Computed values

According to TASK, amorphous Ga-Sn oxide (Ga:Sn = 1:1) (remark: a learned potential made the glass; not checked against measurements) has a ⟨me*⟩ of 0.309 m_e.